DFT results

Crystal; Symmetry; System; Functional; Calculated lowest direct band-gap energy E_dir [eV]
CaZn2P2; P-3m1; (11-20) surface, 6.0 Å film; HSE; 1.585
Na4H3F(1 1 0); P4/mmm; 7.2 Å thick; GGA-PBE; 3.547